First-principles data

HSE06//r2SCAN+rVV10 gives OH-covered m-ZrO2(-111) with 4.5 nm⁻² bridge-bonded OH, after one-for-one Br-for-OH exchange of 0.8 OH nm⁻² (cell area 1.33 nm²) a valence band maximum of the slab's upper half relative to vacuum of -7.12 eV and a local LUMO energy in the slab's upper half (vacuum level as zero) of -2.13 eV.

RPBE//r2SCAN+rVV10 gives the reaction O-H* + InMe3 → O-InMe2* + CH4 (first ligand exchange) on hydroxylated (0001) surface of wurtzite-type ZnO, bearing 5.6 bridging OH groups per square nanometre (surface supercell of 1.08 nm²) (remark: not checked against measurements; the polar slab has an unscreened field) a binding energy before reaction (negative if bound) of -0.19 eV, a reaction energy from separated reactants to separated products of -1.32 eV, an energy of the separated products relative to the separated reactants, at the best site found of -1.37 eV, an energy change from separated reactants to products still adsorbed on the surface of -1.12 eV and an energy of desorption of the gaseous product of -0.19 eV.

r2SCAN+rVV10 predicts that rutile-structured TiO2 with Ti-site co-substitution of 2 Ga and 2 Sb per 8-f.u. supercell (lowest arrangement found, stress-free, space group Cmmm) (remark: not checked against measurements) has a maximum oxygen offset with respect to its site in the ideal structure of 0.02 Å.

PBEsol at r2SCAN's lattice gives Al_{Si}–Cu_{i} in alpha-quartz SiO2 (P3221) (charge 0, C1 symmetry, local vibrational mode: the only one, mostly of atoms other than the defect's Al, in a phonon gap) (remark: its lab check passed, but had no case like this) a harmonic wavenumber ν̃ of 971 cm⁻¹.